Simulation summary

Calculations on TiSnSe4 (C2/m) (ε_biax = +2.4% in the (100) plane) with r²SCAN+D3(BJ) yield an average volume per atom of 24.7 Å³/atom. Calculations on LaCo2Ga2 (I4/mmm) with DFT-r2SCAN yield a lowest optical-branch frequency at the BZ center (negative for an imaginary mode) of 97.38 cm^-1. Calculations on Hf4Nb4ZnIn (Cmmm) with DFT-PBEsol yield a density of electronic states g(E) within roughly 0.2 eV on either side of the Fermi level of 0.952 states/eV per atom. Calculations on CaCu4Tl (F-43m) with DFT-r2SCAN (remark: without LO-TO splitting) yield a top zone-centre optical mode of 236 cm^-1.